Computed values

## Cu (space group Fm-3m), (111) CTB, 3% out-of-plane compression, with work against the resulting constant stress counted in the energy
r2SCAN meta-GGA results
remark: not checked against measurements
fault energy: 30.6 mJ/m²

## shorted ZrO2 FeCAP (Pca21 phase, (001) orientation) with RhAl(110) on both sides, 8 cation layers in the film, RhAl (CsCl prototype) strained to the film's in-plane lattice, sharp-interface monodomain model, P defined with respect to cubic fluorite, layers indexed from tail to head of P
r2SCAN+rVV10 results
remark: not checked against measurements
density of states at the Fermi level in cation plane 7: 0.0042 per eV per cation
density of states at the Fermi level in cation plane 8: 0.076 per eV per cation

## niobium–bismuth neutral-atom pair in isolation, lowest-energy state found, separate α and β spatial orbitals
scalar-relativistic PBE0 results
remark: unlike r2SCAN's
net number of unpaired spins (1.3 Å apart): 0.00

## defect-free freestanding graphene with one H atom on it, at its landing spot on the sheet
r2SCAN+rVV10 results
distance from the sheet's mid-plane: 1.38 Å
Bader charge of H: 0.06 e
magnetic moment in the PAW sphere of H: 0.05 μB
shortest distance from the guest H to the sheet's C: 1.12 Å
largest displacement of an atom of the sheet: 0.54 Å
net spin moment: 1 μB

## hafnium zirconium oxide HfZrO4 (space group Pc), Va(Zr), polar orthorhombic phase, Hf and Zr in alternate (001) planes, charge -3, spin 1/2, about C1 symmetry, nucleus: Hf with 7 O at 2.01 to 2.28 Å, 2.12 Å from the atom with the most spin
DD-PBE0 on HSE06 geometries results
remark: this charge is never the stable one; the isotropic part lacks core polarization
isotropic ¹⁷⁷Hf hyperfine coupling a: -22.0 MHz
axial ¹⁷⁷Hf hyperfine coupling b (A∥ = a + 2b): -0.68 MHz

## Cl⁺ fragment ion production via e⁻ + Si(CF3)Cl3 → Si(CF3)Cl2 + Cl⁺ + 2e⁻ in the gas phase
B2GP-PLYP-D3(BJ)//ωB97X-D3(BJ) results
remark: not checked against measurements
thermochemical threshold energy at 0 K: 17.56 eV

## aqueous cleavage of the Si-O bond of Si(CH3)2(OSi(CH3)3)-OSi(CH3)3 by acid hydrolysis with H3O⁺, 3 additional explicit water molecules, 1 M etchant, direct pathway without adduct formation
ωB97M-V/SMD//B3LYP-D4 results
remark: this method missed its lab check; the vibrations don't confirm a saddle; probably too high, as the hydronium must stay beside the bond
electronic energy of the transition state relative to the separated reactants (Si-O forms, Si-O breaks and H transfer): 21.3 kJ/mol

## aluminum arsenide AlAs, O(i), 1×10²⁰ cm⁻³ of defects in the -2 charge state, neglecting phonon-carrier scattering
HSE06 (partly with r2SCAN force constants) + T-matrix and Boltzmann transport results
remark: the same calculation in r2SCAN missed its lab check on dopants that give free carriers; the defect's scattering is probably a little low
mean phonon-defect scattering rate (0.5 THz): 0.041 ns⁻¹
mean phonon-defect scattering rate (1 THz): 0.73 ns⁻¹
mean phonon-defect scattering rate (1.5 THz): 4.1 ns⁻¹
mean phonon-defect scattering rate (2 THz): 16 ns⁻¹
mean phonon-defect scattering rate (3 THz): 100 ns⁻¹
mean phonon-defect scattering rate (4 THz): 130 ns⁻¹

## vacancy-compensated Ba-doped ZrO2 in the antipolar Pbca structure, 3.12% Ba on cation sites, 1.56% V_O on O sites, coherent with the (111) plane of the polar phase at 0% biaxial strain, in its own most stable orientation, one SQS supercell (Zr31BaO63)
HSE06 on r2SCAN+rVV10 geometries results
remark: not checked against measurements
energy relative to the polar Pca21 film: -8.2 meV per formula unit

## Al(CH3)2 + ScI3 → Al(CH3)2I + ScI2 reaction with all species adsorbed on Al/Sc-terminated Al3Sc(111)
rev-vdW-DF2 results
remark: this method puts whole depositions too far uphill
reaction energy (each species adsorbed separately): 0.99 eV

## bare TiN(100), reaction [CHO2]* + Ru(EtCp)2 → EtCp* + [CHO2]Ru(EtCp)* (Ru(EtCp)2 = bis(ethylcyclopentadienyl)ruthenium) at a full inhibitor layer of HCOOH (bound by HCOOH → CHO2* + ½ H2; 5.6 per nm²), 1.78 nm² cell, gas at 10 Pa
transition-state theory on r2SCAN+rVV10 results
remark: not checked against measurements; from a constrained structure, not a true saddle; the final products' energy is unknown; with estimated vibrations
log10 of the net rate per site in s⁻¹, ignoring competing reactions (150 °C): -37.1
log10 of the net rate per site in s⁻¹, ignoring competing reactions (250 °C): -30.2
log10 of the net rate per site in s⁻¹, ignoring competing reactions (350 °C): -25.5

## the gas-phase reaction B(NiPr2)3 → BH(NiPr2)2 + iPrN=CMe2
PBE0-D3(BJ) results
magnitude of the transition state's imaginary frequency: 455 cm-1
C-H distance in the transition state (breaking bond): 1.825 Å
B-N distance in the transition state (breaking bond): 1.739 Å
B-H distance in the transition state (forming bond): 1.286 Å

## gas-phase reaction LaH3 + H2O → LaH2(OH) + H2
ωB97M(2)//PBE0-D3(BJ) results
remark: not checked against measurements; the reactants first form a complex; the barrier from the reactants' complex may be much higher
activation enthalpy at 298 K (one step, from separated reactants): -96.4 kJ/mol

## aqueous cleavage of the Si-Si bond of SiH2(OH)-SiH2BH3⁻ (a cluster model of boron-doped silicon) by water, +3 explicit H2O, pure H2O, associative, not the lowest path found
ωB97M-V/C-PCM//B3LYP-D4 results
remark: this method missed its lab check
Gibbs energy barrier at 25 °C (largest rise from the reactants or any minimum reached first): 185.1 kJ/mol

## bixbyite Y2O3, Al(Y)–Si(Y) center, charge -1, C1 symmetry, local vibrational mode: the 2nd highest of 5 found about its light atoms
r2SCAN meta-GGA results
remark: its lab check passed, but had no case like this; the structure may be metastable in r2SCAN
isotope shift of the harmonic wavenumber (³⁰Si in place of ²⁸Si at the defect's Si): -2.4 cm-1

## Pt(111) with 5.6 Cl/nm² on the terrace, etch step *PtCl3 + *Cl → PtCl4(g) (the Pt is an adatom, and takes Cl from the terrace), periodic surface cell, 1.07 nm² in area
r2SCAN+rVV10 results
remark: not checked against measurements; a higher saddle may lie on the way; its electronic state is in doubt; the open-shell product is less sure
overall barrier (largest rise from any state to a later one, desorption included): 4.45 eV

## gas-phase reaction HfCl4(NH2Me) → HfCl4 + MeNH2
r2SCAN-D4//PBE0-D3(BJ) results
remark: not checked against measurements
bond dissociation enthalpy at 298 K: 103.5 kJ/mol

## diamond (C), Te(C), 1×10²⁰ cm⁻³ of defects in the +2 charge state, neglecting phonon-carrier scattering
HSE06 (partly with r2SCAN force constants) + T-matrix and Boltzmann transport results
remark: the same calculation in r2SCAN missed its lab check on dopants that give free carriers; from a small supercell, whose images affect the defect strongly
mean phonon-defect scattering rate (4 THz): 9.0 ns⁻¹
mean phonon-defect scattering rate (6 THz): 480 ns⁻¹
mean phonon-defect scattering rate (8 THz): 310 ns⁻¹
mean phonon-defect scattering rate (12 THz): 76 ns⁻¹
mean phonon-defect scattering rate (16 THz): 110 ns⁻¹
mean phonon-defect scattering rate (24 THz): 110 ns⁻¹

## Ti2N (space group P42/mnm), O migration by the interstitial mechanism
r2SCAN meta-GGA results
remark: not checked against measurements
migration barrier for diffusion in three dimensions (without zero-point energy): 3.01 eV
migration barrier for diffusion in three dimensions (with zero-point energy): 3.00 eV

## SiO2 on 4H-SiC(0001) and (000-1), Si dangling bond (backed by three C) with added F (charge 0; 0.1 Å into the 4H-SiC from the interface at the Si face (0001) of 4H-SiC; nearest its centre are F at 0.8 Å, Si at 0.8 Å and C at 2.1 Å) in a stack
PBEsol on HSE06 geometries results
remark: atoms' shifts narrowly missed their lab check; one small model of the interface
initial-state Si 2p binding-energy shift caused by the defect (one atom 3.4 Å from the defect's centre): -0.09 eV
initial-state Si 2p binding-energy shift caused by the defect (one atom 3.6 Å from the defect's centre): 0.02 eV
initial-state Si 2p binding-energy shift caused by the defect (mean over 2 atoms 3.7 Å from the defect's centre): 0.07 eV

## amorphous In-Ga-Zn oxide (In:Ga:Zn = 2:2:1), O atom (bonded to 2 In and 1 Ga; 3.71 Å from the defect) at interstitial H (charge +1; as a hydroxyl; nearest metals Ga at 2.4 Å, In at 2.5 Å, Ga at 2.5 Å, Zn at 2.6 Å and Ga at 2.9 Å)
HSE06 on r2SCAN geometries results
remark: such values missed their lab check; a learned potential made the glass
quadrupole coupling C_Q of ¹⁷O: 5.32 MHz

## unimolecular decomposition of CHClI2(g) to CHClI(g) and I(g)
ωB97M-V//ωB97X-D3(BJ) results
remark: not checked against measurements
bond dissociation energy at 0 K: 1.82 eV

## fourth intermediate in the aqueous cleavage of the Si-N bond of Si(NH2)2F-NHSiH3 (a cluster model of silicon nitride) by H3PO4, 2 further explicit waters, etchant at 1 mol/L, associative path; at this point: adduct
ωB97M-V/SMD//B3LYP-D4 results
Si-N Wiberg bond order (bond to the leaving group): 0.64
intrinsic atomic orbital charge on the central Si: 1.79 e
intrinsic atomic orbital charge on the leaving N: -1.15 e

## amorphous Ga-Zn oxide (Ga:Zn = 5:1), 9 non-hydroxyl O atoms (those within 4 Å of the defect) at interstitial H (charge -1; as a hydroxyl; nearest metals Ga at 2.5 Å, Ga at 2.6 Å, Ga at 2.6 Å, Ga at 2.7 Å and Ga at 2.8 Å)
r2SCAN meta-GGA results
remark: not checked against measurements; a learned potential made the glass; metals trap two of the electrons, and in HSE06 such forms are almost never as stable as charge +1; without the cell's charged background, about 0.2 eV higher per unit of positive charge
mean initial-state O 1s binding-energy shift (relative to the same atoms without the defect): 0.15 eV

## amorphous Al2O3 surface with an OH density of 7.2 nm⁻², 1,2-ethanedithiol adsorbed, 1.11 nm² of surface per supercell
optB88-vdW//r2SCAN+rVV10 results
remark: not checked against measurements; one patch of a glass that a learned potential made; the slab has a lower form
molecular adsorption energy (negative if bound): -1.11 eV

## CO2 adsorbed on silicon (100)-(2×1) terminated with one H per dimer atom, adsorbed without dissociation, 0.85/nm²
r2SCAN+rVV10 results
remark: not checked against measurements; at best metastable, as a reacted form is lower in r2SCAN+rVV10
adsorption energy (negative if bound): -0.18 eV

## an isolated pair of neutral Ti and Hf atoms, lowest electronic state found, classical scattering by the repulsive part of the potential, by centre-of-mass energy
scalar-relativistic ωB97M-V results
remark: not checked against measurements
momentum-transfer cross section (at 100 eV): 4.03 Å²
momentum-transfer cross section (at 300 eV): 2.58 Å²
momentum-transfer cross section (at 1000 eV): 1.46 Å²
momentum-transfer cross section (at 3000 eV): 0.777 Å²

## amorphous HfO2 with 6.7 OH per nm², reaction MoO2Cl2 → MoO2Cl* + Cl* at a full inhibitor layer of (dimethylamino)trimethylsilane (bound by SiMe3(NMe2) + H* → SiC3H9* + C2H7N; 2.5 per nm²), 1.19 nm² cell
optB88-vdW//r2SCAN+rVV10 results
remark: not checked against measurements; one patch of a glass that a learned potential made
transition-state energy (relative to the separated reactants): 0.13 eV
activation barrier (from the adsorbed state): 1.22 eV
shift of the transition-state energy by the inhibitor (inhibited less uninhibited surface, each at its best site): 1.64 eV

## Cl-terminated Si0.5Ge0.5(100)-(2×1) (one Cl per dimer atom), AsH3 adsorbed, 1.22 nm² supercell, gas pressure 10 Pa
transition-state theory on optB88-vdW//r2SCAN+rVV10 results
remark: not checked against measurements; one random arrangement of the alloy
log10 of the equilibrium fractional coverage by the intact molecule, ignoring reactions (250 °C): -8.5

## gas-phase dissociative electron attachment e⁻ + MgH(iPr) → Mg(iPr)⁻ + H
CCSD(T)//ωB97X-D3(BJ) results
remark: not checked against measurements
thermochemical threshold energy at 0 K: 1.93 eV

## Li-Pt compound LiPt (space group P-6m2), DFT-r2SCAN optimised crystal structure
PBEsol + Boltzmann transport with a constant mean free path results
remark: not checked against measurements
transverse orbital magnetoresistance Δρ/ρ (averaged over three axes, with field times mean free path at 100 T nm): 0.41 %
transverse orbital magnetoresistance Δρ/ρ (averaged over three axes, with field times mean free path at 1000 T nm): 15 %
longitudinal orbital magnetoresistance Δρ/ρ (averaged over three axes, with field times mean free path at 100 T nm): 0.010 %
longitudinal orbital magnetoresistance Δρ/ρ (averaged over three axes, with field times mean free path at 1000 T nm): 0.38 %

## tetragonal ZrO2, W(Zr)
r2SCAN with HSE06 band edges results
zero phonon line (hole capture at charge +1): 3.42 eV
relaxation energy (hole capture at charge +1): 1.01 eV
mean phonon energy (hole capture at charge +1): 76 meV
lower bound on the Huang Rhys factor (hole capture at charge +1): 13.2
classical barrier to nonradiative capture (hole capture at charge +1): 1.45 eV
emission width at 300 K (hole capture at charge +1): 0.69 eV